Simulation summary

[DFT-PBEsol] rhombohedral Pb7S4Se3 in R-3m: a = 4.230 Å, unit-cell parameter c = 72.52 Å, density = 8.050 g cm⁻³, mean nearest-neighbour distance = 2.979 Å, shortest S nearest-neighbour distance = 2.956 Å, distance from sulfur to the furthest atom in its first coordination sphere = 2.960 Å